DFT results

crystal & space group & case & functional & remark & surface energy [J m⁻²] \\
\hline
Ta2Nb2Ru (101) surface & I4/mmm, no. 139 & 9.4 Å film & HSE06 & doubtful: it includes the strain energy of another functional's geometry & 3.0 \\
SrZn2AlSi (100) surface & I4mm, no. 107 & 10.6 Å film & r²SCAN & - & 1.0 \\
SrZnO2 (010) surface & Pna21, no. 33 & 10.8 Å film & HISS & doubtful: it includes the strain energy of another functional's geometry & 0.7 \\
LaAuGaAl2 (100) surface & Imm2, no. 44 & 4.3 Å film & SCAN+rVV10 & doubtful: it includes the strain energy of another functional's geometry & 1.4 \\
Rh8Ni (001) surface & I4/mmm, no. 139 & 3.8 Å film & PET-OMat-S (machine-learned potential) & - & 2.3 \\
Ti2In3 (110) surface & P4/m, no. 83 & 9.5 Å film & mBEEF & doubtful: it includes the strain energy of another functional's geometry & 1.3 \\
SrY2Te4 (110) surface & Cmcm, no. 63 & 8.3 Å film & PBEsol & - & 0.5 \\
CrZrCN (11-20) surface & R3m, no. 160 & 7.9 Å film & PET-OMat-S (machine-learned potential) & not the ground state & 2.2 \\
Li2O & P42/mnm & (001) surface, 13.8 Å film & HSE06 & - & 1.2 \\
ZnPbF6 (11-20) surface & R-3, no. 148 & 13.1 Å film & r²SCAN & - & 0.6 \\
CaMgGa2Al (100) surface & I-4m2, no. 119 & 6.4 Å film & r²SCAN & - & 1.1 \\
Mn2Ge (10-10) surface & P63/mmc, no. 194 & 14.2 Å film & HISS & doubtful: it includes the strain energy of another functional's geometry & 0.2 \\